First-principles data

hexagonal 2H-WSe2 (P63/mmc) with Se sites 2.08% occupied by Te (6.7×10²⁰ dopants/cm³), layered crystal in bulk form, neutral dopant superlattice, r2SCAN+rVV10 cell parameters of the undoped host, SOC excluded / LAK on r²SCAN+rVV10 geometries (remark: not checked against measurements) / conduction valley energy at k = K + 0.25(H − K) relative to the CBM in the undoped host: 0.262 eV / shift on doping of the conduction valley located 0.25 of the way from K to H relative to the conduction band minimum: 0.026 eV / energy separation of the K valence valley below the VBM in the pristine host: 0.222 eV / doping-induced change in the energy separation between the valence band maximum and the valence valley at K: -0.012 eV
hexagonal 2H-WSe2 (P63/mmc) with Se sites 2.08% occupied by F (6.7×10²⁰ dopants/cm³), bulk vdW solid, neutral dopant array, undoped-host lattice parameters from r2SCAN+rVV10, site point group m, SOC off / r²SCAN on r²SCAN+rVV10 geometries (remark: not checked against measurements; another form is close in energy, and other methods may prefer it) / conduction valley energy at k = K + 0.25(H − K) relative to the CBM in the undoped host: 0.255 eV / shift on doping of the conduction valley located 0.25 of the way from K to H relative to the conduction band minimum: -0.016 eV / energy separation of the K valence valley below the VBM in the pristine host: 0.224 eV / doping-induced change in the energy separation between the valence band maximum and the valence valley at K: 0.009 eV
hexagonal 2H-MoSe2 (P63/mmc) with Mo sites 4.17% occupied by Os (6.7×10²⁰ dopants/cm³), 3D bulk layered phase, charge-neutral ordered dopants, undoped r2SCAN+rVV10 cell, mm2 dopant site, no spin-orbit / TASK on r²SCAN+rVV10 geometries (remark: not checked against measurements; another form is close in energy, and other methods may prefer it) / conduction valley energy at k = K + 0.25(H − K) relative to the CBM in the undoped host: 0.032 eV / shift on doping of the conduction valley located 0.25 of the way from K to H relative to the conduction band minimum: -0.065 eV / energy separation of the K valence valley below the VBM in the pristine host: 0.330 eV / doping-induced change in the energy separation between the valence band maximum and the valence valley at K: -0.023 eV
hexagonal 2H-MoSe2 (P63/mmc) with Se sites 1% occupied by O (3.2×10²⁰ dopants/cm³), layered crystal in bulk form, neutral dopant superlattice, r2SCAN+rVV10 cell parameters of the undoped host, SOC excluded / r²SCAN on r²SCAN+rVV10 geometries (remark: not checked against measurements) / conduction valley energy at k = K + 0.25(H − K) relative to the CBM in the undoped host: 0.179 eV / shift on doping of the conduction valley located 0.25 of the way from K to H relative to the conduction band minimum: -0.040 eV / energy separation of the K valence valley below the VBM in the pristine host: 0.322 eV / doping-induced change in the energy separation between the valence band maximum and the valence valley at K: 0.030 eV
2H-WSe2 (P63/mmc) with S on 2.08% of the Se sites (6.7×10²⁰ cm⁻³), bulk layered crystal, periodic array of neutral dopants, at the undoped r2SCAN+rVV10 lattice, no spin-orbit coupling / HSE06 on r²SCAN+rVV10 geometries (remark: not checked against measurements) / conduction valley energy at k = K + 0.25(H − K) relative to the CBM in the undoped host: 0.256 eV / shift on doping of the conduction valley located 0.25 of the way from K to H relative to the conduction band minimum: -0.020 eV / energy separation of the K valence valley below the VBM in the pristine host: 0.190 eV / doping-induced change in the energy separation between the valence band maximum and the valence valley at K: 0.012 eV